First-principles data

crystal & system & theory & remark & result \\
\hline
O vacancy complexed with added nitrogen near the interface of an Al$_2$O$_3$ film with its Ge(001) substrate & located 0.4 Å into the amorphous Al$_2$O$_3$ film from interface 1, the upper (001) germanium surface & r²SCAN & one site in one model; not checked against measurements & energy of the passivation reaction with respect to free N$_2$ molecules, for a Fermi level at the center of the Ge bandgap (negative values exothermic) -0.45 eV; E(products) − E(reactants) for passivation by NH$_3$ yielding 3/2 H$_2$, with ε$_F$ at germanium midgap 0.54 eV \\
Se vacancy with added N near the interface of amorphous Al$_2$O$_3$ on monolayer WSe$_2$ & 1.6 Å from interface 1 in monolayer WSe$_2$ & HISS & one site in one model; includes a wider rearrangement of the stack; not checked against measurements & reaction energy for passivation exchanging atoms with gas-phase N$_2$, Fermi level at mid-gap of monolayer WSe$_2$, exothermic negative -1.94 eV; passivation reaction energy (negative if exothermic) from NH3, releasing 3/2 H2 (Fermi level at mid-gap of monolayer WSe2) -0.71 eV \\